copper (111) (clean starting surface, added chlorine coverage 9.1 nm⁻²), recoil ejection of Cl from the surface, outward normal impulse on an outermost chlorine atom bound to the surface via 3 copper neighbors, 0.66 nm² simulation cell at 0 K by r2SCAN molecular dynamics (remark: this method missed its lab check on differences between elements' cohesive energies; may be off, as the trajectory didn't conserve energy well) -> threshold recoil energy 2.88 eV, threshold recoil energy / frozen-atom removal energy 1.08